r²SCAN run on RuLaCa2O6 (Pc) finished: mean on-site interatomic force constant (IFC) for Ca = 141 N/m, mean on-site interatomic force constant (IFC) for La = 173 N/m, mean on-site interatomic force constant (IFC) for Ru = 555 N/m, mean on-site interatomic force constant (IFC) for O = 170 N/m